Relaxed structures from a DFT study of Sn on Al's site at the threading edge (a-type) dislocation in AlN (P63mc)

They can include metastable forms and reference structures, such as a clean host or a free molecule. Learned potentials proposed many of the starting structures, and made any amorphous part.

The defect in the dipole's cell (Al339N340Sn, charge +1), relaxed in r2SCAN:
680
Lattice="26.4386 0 -0.0002 1.6211 26.9622 -0.0001 0 0 9.9566" pbc="T T T"
Al 23.482 19.006 0.02
Al 18.108 19.356 0.001
Al 20.327 21.916 0.017
N 8.985 9.059 1.818
N 26.341 19.229 1.829
N 23.738 21.903 1.844
N 18.901 0.223 1.898
N 22.177 0.179 1.898
N 25.47 0.253 1.898
N 2.361 0.416 1.896
N 15.611 0.354 1.9
N 12.29 0.546 1.899
N 5.689 0.583 1.898
N 8.99 0.65 1.899
N 20.562 2.835 1.893
N 23.802 2.842 1.893
N 0.633 2.932 1.894
N 17.313 2.915 1.895
N 3.951 3.096 1.896
N 14.025 3.069 1.897
N 7.316 3.297 1.899
N 10.672 3.284 1.9
N 19.002 5.527 1.89
N 22.186 5.488 1.889
N 25.377 5.527 1.89
N 2.162 5.646 1.895
N 15.796 5.645 1.895
N 5.458 5.86 1.902
N 12.52 5.851 1.903
N 8.982 6.243 1.929
N 20.659 8.194 1.881
N 23.725 8.188 1.881
N 17.615 8.293 1.881
N 26.779 8.28 1.881
N 3.338 8.465 1.877
N 14.628 8.474 1.878
N 11.757 8.747 1.854
N 6.211 8.752 1.853
N 22.195 10.885 1.873
N 25.18 10.942 1.874
N 19.215 10.965 1.875
N 1.688 11.126 1.876
N 16.276 11.152 1.876
N 4.591 11.374 1.87
N 13.374 11.384 1.87
N 7.488 11.623 1.855
N 10.482 11.624 1.855
N 20.727 13.622 1.867
N 23.671 13.594 1.865
N 17.817 13.83 1.875
N 26.59 13.784 1.874
N 3.06 14.026 1.876
N 14.906 14.053 1.875
N 5.987 14.241 1.87
N 11.979 14.249 1.869
N 8.984 14.315 1.867
N 22.209 16.253 1.85
N 25.066 16.408 1.864
N 19.347 16.491 1.872
N 1.526 16.676 1.881
N 16.444 16.728 1.88
N 4.467 16.884 1.879
N 13.497 16.903 1.877
N 7.47 16.987 1.876
N 10.495 16.993 1.875
N 20.936 19.148 1.859
N 23.546 19.138 1.876
N 18.089 19.385 1.883
N 2.848 19.511 1.888
N 15.109 19.548 1.884
N 5.898 19.632 1.883
N 12.062 19.648 1.883
N 8.98 19.678 1.883
N 20.38 21.869 1.914
N 17.021 22.099 1.902
N 27.371 22.073 1.864
N 4.157 22.206 1.895
N 7.375 22.304 1.892
N 10.574 22.32 1.891
N 13.777 22.251 1.895
N 22.131 24.503 1.904
N 25.474 24.519 1.908
N 18.827 24.6 1.905
N 2.394 24.716 1.898
N 15.505 24.799 1.9
N 5.7 24.87 1.896
N 12.227 24.932 1.897
N 8.972 24.956 1.896
Al 22.056 20.709 2.391
Sn 25.594 21.065 2.397
Al 18.92 2.031 2.474
Al 22.181 1.992 2.473
Al 25.452 2.061 2.474
Al 2.324 2.214 2.474
Al 15.641 2.162 2.474
Al 5.663 2.39 2.474
Al 12.318 2.357 2.474
Al 8.992 2.468 2.474
Al 20.584 4.637 2.475
Al 23.788 4.642 2.475
Al 0.575 4.729 2.475
Al 17.373 4.714 2.475
Al 3.85 4.887 2.477
Al 14.122 4.866 2.478
Al 7.216 5.094 2.495
Al 10.777 5.079 2.499
Al 19.103 7.324 2.478
Al 22.19 7.284 2.477
Al 25.282 7.322 2.478
Al 1.911 7.438 2.48
Al 16.05 7.44 2.48
Al 4.907 7.626 2.482
Al 13.064 7.622 2.481
Al 7.728 7.932 2.488
Al 10.239 7.926 2.488
Al 20.682 9.982 2.477
Al 23.703 9.976 2.477
Al 17.688 10.088 2.477
Al 26.708 10.072 2.478
Al 3.224 10.261 2.476
Al 14.744 10.274 2.475
Al 6.123 10.526 2.471
Al 11.847 10.525 2.471
Al 8.985 10.759 2.469
Al 19.216 12.747 2.476
Al 22.191 12.658 2.476
Al 25.179 12.719 2.477
Al 1.677 12.916 2.476
Al 16.292 12.949 2.475
Al 4.589 13.159 2.474
Al 13.382 13.174 2.473
Al 7.504 13.373 2.475
Al 10.467 13.375 2.474
Al 23.675 15.344 2.477
Al 20.715 15.384 2.476
Al 17.822 15.621 2.476
Al 26.591 15.56 2.477
Al 3.061 15.811 2.478
Al 14.916 15.846 2.476
Al 5.998 16.013 2.477
Al 11.973 16.024 2.476
Al 8.986 16.084 2.476
Al 22.221 17.984 2.462
Al 24.978 18.154 2.473
Al 19.435 18.274 2.473
Al 1.456 18.449 2.491
Al 16.542 18.521 2.479
Al 4.416 18.665 2.479
Al 13.555 18.688 2.477
Al 7.454 18.767 2.476
Al 10.514 18.773 2.475
Al 18.595 21.127 2.464
Al 2.609 21.279 2.478
Al 15.342 21.324 2.472
Al 5.801 21.413 2.474
Al 12.152 21.432 2.473
Al 8.98 21.462 2.474
Al 20.455 23.681 2.471
Al 23.78 23.697 2.469
Al 17.114 23.891 2.475
Al 27.216 23.858 2.473
Al 4.09 23.996 2.474
Al 13.833 24.043 2.474
Al 7.357 24.095 2.474
Al 10.593 24.112 2.474
Al 22.144 26.323 2.473
Al 18.851 26.416 2.474
Al 25.456 26.352 2.471
Al 2.355 26.514 2.473
Al 15.534 26.603 2.474
Al 5.68 26.669 2.473
Al 12.242 26.736 2.473
Al 8.973 26.758 2.473
N 7.697 7.84 4.34
N 10.27 7.834 4.341
N 8.985 10.729 4.327
N 22.203 17.916 4.317
N 24.988 18.177 4.349
N 18.923 2.043 4.385
N 22.183 2.006 4.384
N 25.453 2.081 4.383
N 2.323 2.239 4.384
N 15.64 2.183 4.386
N 5.666 2.416 4.389
N 12.313 2.381 4.39
N 8.991 2.49 4.39
N 20.586 4.646 4.378
N 0.571 4.745 4.379
N 17.378 4.725 4.38
N 23.788 4.654 4.378
N 3.844 4.907 4.384
N 14.127 4.883 4.385
N 7.228 5.123 4.391
N 10.759 5.111 4.392
N 19.109 7.321 4.37
N 22.191 7.284 4.37
N 25.278 7.323 4.369
N 1.896 7.431 4.367
N 16.066 7.428 4.368
N 4.874 7.601 4.361
N 13.096 7.595 4.362
N 20.681 9.974 4.365
N 23.706 9.969 4.365
N 17.683 10.072 4.365
N 26.713 10.06 4.365
N 3.228 10.244 4.364
N 14.74 10.252 4.364
N 6.126 10.499 4.352
N 11.843 10.496 4.353
N 22.192 12.647 4.359
N 19.203 12.727 4.361
N 25.19 12.707 4.361
N 1.689 12.903 4.365
N 16.278 12.928 4.365
N 4.6 13.142 4.362
N 13.369 13.152 4.362
N 7.51 13.355 4.351
N 10.459 13.356 4.351
N 23.689 15.331 4.351
N 20.701 15.354 4.351
N 17.811 15.599 4.364
N 26.596 15.555 4.363
N 3.062 15.805 4.368
N 14.907 15.828 4.367
N 6.001 16.003 4.364
N 11.966 16.011 4.363
N 8.983 16.075 4.361
N 19.434 18.244 4.354
N 1.406 18.47 4.379
N 16.551 18.507 4.373
N 4.397 18.664 4.374
N 13.559 18.681 4.373
N 7.447 18.767 4.372
N 10.513 18.772 4.371
N 22.159 20.747 4.435
N 18.625 21.135 4.402
N 2.55 21.297 4.395
N 15.358 21.332 4.389
N 5.783 21.424 4.384
N 12.157 21.441 4.382
N 8.976 21.473 4.38
N 23.816 23.65 4.394
N 20.464 23.696 4.396
N 27.196 23.841 4.388
N 17.119 23.911 4.392
N 4.08 24.015 4.386
N 7.353 24.113 4.384
N 10.593 24.13 4.384
N 13.835 24.062 4.387
N 22.154 26.322 4.391
N 18.853 26.435 4.39
N 25.458 26.364 4.386
N 2.35 26.533 4.386
N 15.532 26.627 4.389
N 5.679 26.693 4.386
N 8.973 26.78 4.386
N 12.24 26.758 4.387
N 25.664 21.073 4.506
Al 5.446 5.87 4.937
Al 12.532 5.859 4.937
Al 8.982 6.301 4.859
Al 8.986 9 4.939
Al 18.899 0.246 4.964
Al 22.178 0.21 4.963
Al 25.476 0.291 4.962
Al 2.366 0.45 4.963
Al 15.603 0.384 4.963
Al 5.694 0.611 4.96
Al 12.285 0.572 4.961
Al 8.99 0.672 4.959
Al 17.312 2.937 4.961
Al 20.561 2.858 4.961
Al 23.803 2.868 4.961
Al 0.635 2.962 4.96
Al 3.952 3.125 4.957
Al 14.022 3.095 4.958
Al 7.317 3.325 4.951
Al 10.67 3.312 4.951
Al 19.006 5.538 4.959
Al 22.186 5.5 4.96
Al 25.373 5.541 4.959
Al 2.154 5.66 4.954
Al 15.806 5.654 4.955
Al 20.659 8.191 4.963
Al 23.725 8.187 4.963
Al 17.617 8.284 4.963
Al 26.777 8.275 4.963
Al 3.333 8.45 4.962
Al 14.634 8.456 4.962
Al 6.216 8.716 4.953
Al 11.753 8.71 4.953
Al 19.206 10.947 4.965
Al 22.193 10.873 4.966
Al 25.187 10.929 4.966
Al 1.698 11.108 4.965
Al 16.265 11.13 4.963
Al 4.605 11.35 4.962
Al 13.361 11.359 4.961
Al 7.5 11.592 4.959
Al 10.47 11.593 4.958
Al 20.714 13.594 4.967
Al 23.677 13.574 4.969
Al 17.8 13.803 4.964
Al 26.602 13.763 4.967
Al 3.076 14.004 4.966
Al 14.889 14.028 4.964
Al 6.003 14.219 4.964
Al 11.965 14.227 4.963
Al 8.985 14.298 4.962
Al 22.199 16.206 4.966
Al 25.069 16.394 4.971
Al 19.336 16.454 4.967
Al 1.529 16.657 4.972
Al 16.434 16.703 4.969
Al 4.476 16.866 4.971
Al 13.489 16.885 4.968
Al 7.474 16.976 4.967
Al 10.493 16.981 4.966
Al 23.479 19.001 4.995
Al 20.953 19.054 4.995
Al 26.285 19.279 5.021
Al 18.108 19.356 4.979
Al 2.835 19.502 4.98
Al 15.118 19.536 4.974
Al 5.893 19.629 4.972
Al 12.065 19.645 4.969
Al 8.981 19.677 4.968
Al 20.339 21.911 5.007
Al 17.018 22.118 4.975
Al 27.327 22.073 5.01
Al 4.154 22.225 4.972
Al 7.375 22.318 4.967
Al 10.575 22.333 4.966
Al 13.778 22.264 4.968
Al 22.137 24.514 4.97
Al 18.815 24.632 4.97
Al 25.483 24.566 4.967
Al 2.399 24.745 4.967
Al 15.499 24.824 4.966
Al 5.706 24.897 4.965
Al 8.974 24.977 4.964
Al 12.225 24.952 4.964
Al 23.85 21.873 5.051
N 11.757 8.747 6.832
N 6.211 8.752 6.831
N 8.985 9.059 6.796
N 4.591 11.376 6.848
N 13.374 11.384 6.848
N 7.487 11.623 6.833
N 10.481 11.624 6.833
N 20.725 13.618 6.845
N 23.672 13.598 6.844
N 5.986 14.242 6.848
N 11.978 14.249 6.848
N 8.983 14.315 6.845
N 22.202 16.24 6.826
N 25.063 16.435 6.846
N 20.921 19.139 6.849
N 23.5 19.116 6.837
N 18.906 0.217 6.877
N 22.178 0.181 6.877
N 25.471 0.257 6.876
N 2.359 0.414 6.875
N 15.612 0.353 6.878
N 12.291 0.546 6.878
N 5.689 0.583 6.876
N 8.99 0.649 6.878
N 20.562 2.836 6.872
N 23.802 2.843 6.872
N 0.633 2.933 6.873
N 17.314 2.913 6.873
N 3.951 3.096 6.874
N 14.025 3.069 6.876
N 7.316 3.297 6.877
N 10.672 3.284 6.878
N 19.002 5.527 6.868
N 22.186 5.488 6.867
N 25.377 5.527 6.868
N 2.163 5.646 6.873
N 15.797 5.644 6.873
N 5.458 5.86 6.881
N 12.52 5.851 6.881
N 8.982 6.243 6.907
N 20.659 8.194 6.859
N 23.725 8.189 6.859
N 17.615 8.293 6.859
N 26.779 8.281 6.859
N 3.338 8.466 6.856
N 14.627 8.473 6.856
N 22.195 10.886 6.851
N 25.18 10.944 6.852
N 19.215 10.963 6.853
N 1.687 11.129 6.854
N 16.276 11.151 6.855
N 17.815 13.829 6.854
N 26.587 13.792 6.853
N 3.057 14.031 6.854
N 14.905 14.053 6.854
N 19.343 16.487 6.851
N 1.519 16.688 6.857
N 16.442 16.727 6.858
N 4.465 16.885 6.857
N 13.496 16.903 6.856
N 7.469 16.987 6.854
N 10.494 16.993 6.854
N 26.31 19.336 6.887
N 18.083 19.384 6.86
N 2.843 19.514 6.862
N 15.107 19.548 6.862
N 5.894 19.631 6.862
N 12.06 19.648 6.861
N 8.979 19.678 6.861
N 23.903 21.844 6.933
N 20.385 21.864 6.897
N 27.307 22.039 6.905
N 17.023 22.098 6.882
N 4.149 22.204 6.874
N 7.372 22.303 6.87
N 10.573 22.32 6.87
N 13.777 22.251 6.873
N 22.149 24.484 6.882
N 25.482 24.539 6.88
N 18.831 24.598 6.885
N 2.388 24.709 6.876
N 15.506 24.798 6.878
N 5.698 24.869 6.875
N 12.227 24.932 6.875
N 8.971 24.955 6.874
Al 6.122 10.527 7.449
Al 11.846 10.525 7.449
Al 8.985 10.759 7.447
Al 22.202 17.964 7.443
Al 24.964 18.206 7.45
Al 22.14 20.666 7.361
Al 18.605 21.125 7.437
Al 25.699 21.07 7.444
Al 15.343 21.324 7.45
Al 20.465 23.672 7.447
Al 23.822 23.665 7.446
Al 22.153 26.311 7.449
Al 18.922 2.028 7.452
Al 22.181 1.992 7.452
Al 25.453 2.063 7.452
Al 2.323 2.213 7.452
Al 15.641 2.161 7.452
Al 5.663 2.39 7.452
Al 12.318 2.357 7.453
Al 8.992 2.468 7.452
Al 20.584 4.637 7.453
Al 23.788 4.643 7.453
Al 0.575 4.73 7.454
Al 17.373 4.713 7.453
Al 3.85 4.887 7.456
Al 14.122 4.866 7.456
Al 7.216 5.094 7.473
Al 10.777 5.079 7.477
Al 19.103 7.324 7.456
Al 22.19 7.284 7.455
Al 25.282 7.323 7.456
Al 1.911 7.439 7.458
Al 16.05 7.439 7.458
Al 4.907 7.627 7.46
Al 13.064 7.622 7.46
Al 7.728 7.933 7.467
Al 10.239 7.926 7.466
Al 20.683 9.982 7.455
Al 23.704 9.977 7.455
Al 17.688 10.088 7.456
Al 26.708 10.073 7.456
Al 3.223 10.263 7.454
Al 14.744 10.274 7.453
Al 19.214 12.744 7.455
Al 22.192 12.659 7.454
Al 25.179 12.722 7.455
Al 1.675 12.921 7.454
Al 16.291 12.949 7.453
Al 4.587 13.161 7.452
Al 13.382 13.173 7.451
Al 7.503 13.373 7.453
Al 10.466 13.375 7.453
Al 20.71 15.377 7.455
Al 23.678 15.352 7.453
Al 17.819 15.619 7.455
Al 26.584 15.574 7.455
Al 3.054 15.819 7.456
Al 14.914 15.846 7.454
Al 5.996 16.014 7.456
Al 11.972 16.024 7.454
Al 8.984 16.085 7.454
Al 19.424 18.27 7.454
Al 1.427 18.473 7.457
Al 16.538 18.521 7.457
Al 4.407 18.667 7.457
Al 13.554 18.688 7.455
Al 7.451 18.767 7.454
Al 10.513 18.773 7.454
Al 2.582 21.282 7.451
Al 5.795 21.413 7.452
Al 12.152 21.432 7.451
Al 8.978 21.462 7.452
Al 27.2 23.84 7.451
Al 17.117 23.89 7.452
Al 4.085 23.994 7.452
Al 13.834 24.043 7.452
Al 7.355 24.094 7.452
Al 10.593 24.112 7.452
Al 18.854 26.414 7.451
Al 25.458 26.355 7.451
Al 2.352 26.509 7.451
Al 15.535 26.603 7.452
Al 5.678 26.667 7.451
Al 12.242 26.736 7.451
Al 8.972 26.758 7.451
N 19.109 7.321 9.348
N 22.19 7.284 9.348
N 25.278 7.323 9.347
N 1.896 7.431 9.346
N 16.066 7.428 9.346
N 4.875 7.601 9.339
N 13.096 7.595 9.34
N 7.697 7.84 9.319
N 10.27 7.834 9.319
N 20.68 9.973 9.343
N 23.706 9.969 9.343
N 17.683 10.072 9.343
N 26.713 10.06 9.343
N 3.228 10.243 9.342
N 14.74 10.253 9.342
N 6.127 10.498 9.33
N 11.843 10.496 9.331
N 8.985 10.729 9.305
N 22.191 12.646 9.337
N 19.202 12.726 9.34
N 25.191 12.706 9.339
N 1.689 12.902 9.343
N 16.278 12.928 9.343
N 4.601 13.141 9.34
N 13.369 13.152 9.34
N 7.511 13.354 9.329
N 10.459 13.356 9.329
N 23.687 15.327 9.327
N 20.701 15.353 9.331
N 17.811 15.599 9.342
N 26.598 15.554 9.34
N 3.064 15.802 9.346
N 14.907 15.828 9.345
N 6.002 16.002 9.342
N 11.966 16.01 9.341
N 8.984 16.075 9.34
N 22.204 17.913 9.304
N 19.431 18.243 9.334
N 24.972 18.164 9.321
N 1.423 18.457 9.343
N 10.513 18.772 9.349
N 18.922 2.045 9.362
N 22.182 2.007 9.362
N 25.453 2.082 9.362
N 2.324 2.24 9.362
N 15.64 2.183 9.365
N 5.666 2.416 9.367
N 12.313 2.381 9.368
N 8.991 2.49 9.368
N 20.586 4.647 9.356
N 0.571 4.746 9.358
N 17.378 4.725 9.358
N 23.788 4.655 9.356
N 3.844 4.907 9.362
N 14.126 4.883 9.363
N 7.228 5.123 9.369
N 10.759 5.111 9.37
N 16.55 18.507 9.352
N 4.4 18.663 9.354
N 13.559 18.681 9.351
N 7.448 18.767 9.35
N 22.174 20.73 9.391
N 18.624 21.134 9.38
N 25.68 21.072 9.413
N 2.564 21.292 9.366
N 15.357 21.332 9.367
N 5.786 21.425 9.362
N 12.157 21.441 9.36
N 8.976 21.473 9.358
N 20.465 23.698 9.375
N 23.813 23.681 9.364
N 17.119 23.911 9.37
N 27.196 23.859 9.364
N 4.08 24.015 9.365
N 7.353 24.114 9.362
N 10.593 24.13 9.362
N 13.835 24.062 9.365
N 22.152 26.328 9.367
N 18.852 26.436 9.368
N 25.458 26.369 9.369
N 2.352 26.536 9.364
N 15.532 26.627 9.367
N 5.679 26.694 9.365
N 8.973 26.781 9.365
N 12.24 26.758 9.365
Al 8.982 6.301 9.837
Al 18.898 0.249 9.941
Al 22.177 0.212 9.94
Al 25.476 0.291 9.939
Al 15.603 0.385 9.941
Al 2.367 0.451 9.94
Al 5.694 0.611 9.938
Al 12.285 0.573 9.939
Al 8.99 0.672 9.938
Al 17.312 2.938 9.939
Al 20.561 2.859 9.939
Al 23.803 2.868 9.939
Al 0.636 2.962 9.938
Al 3.953 3.126 9.935
Al 14.022 3.095 9.936
Al 7.317 3.325 9.929
Al 10.67 3.312 9.93
Al 19.006 5.539 9.937
Al 22.186 5.501 9.938
Al 25.373 5.541 9.937
Al 2.154 5.66 9.932
Al 15.806 5.654 9.933
Al 5.446 5.87 9.915
Al 12.532 5.859 9.916
Al 20.659 8.191 9.941
Al 23.725 8.187 9.941
Al 17.617 8.285 9.941
Al 26.777 8.274 9.941
Al 3.333 8.45 9.941
Al 14.634 8.456 9.941
Al 6.216 8.716 9.931
Al 11.753 8.71 9.931
Al 8.986 9 9.917
Al 19.206 10.947 9.944
Al 22.193 10.872 9.944
Al 25.187 10.928 9.944
Al 1.699 11.107 9.942
Al 16.265 11.13 9.942
Al 4.605 11.35 9.94
Al 13.361 11.359 9.939
Al 7.5 11.592 9.937
Al 10.47 11.593 9.937
Al 20.714 13.594 9.946
Al 23.677 13.572 9.945
Al 17.8 13.803 9.943
Al 26.603 13.762 9.944
Al 3.077 14.002 9.943
Al 14.889 14.028 9.942
Al 6.003 14.218 9.942
Al 11.965 14.227 9.942
Al 8.985 14.298 9.94
Al 22.2 16.204 9.947
Al 25.067 16.389 9.941
Al 19.336 16.454 9.945
Al 1.532 16.656 9.948
Al 16.434 16.703 9.947
Al 4.477 16.865 9.947
Al 13.489 16.885 9.946
Al 7.475 16.976 9.945
Al 10.493 16.981 9.944
Al 26.291 19.276 9.901
Al 5.895 19.629 9.948
Al 12.065 19.645 9.948
Al 8.981 19.677 9.946
Al 23.824 21.87 9.875
Al 27.328 22.071 9.904
Al 4.156 22.224 9.946
Al 7.377 22.318 9.945
Al 10.575 22.333 9.944
Al 13.777 22.264 9.946
Al 22.137 24.523 9.942
Al 18.813 24.634 9.946
Al 25.48 24.567 9.941
Al 2.398 24.748 9.942
Al 15.498 24.825 9.944
Al 5.706 24.897 9.943
Al 8.974 24.977 9.942
Al 12.225 24.953 9.942
Al 20.954 19.059 9.955
Al 2.837 19.5 9.953
Al 15.118 19.536 9.952
Al 17.016 22.118 9.952
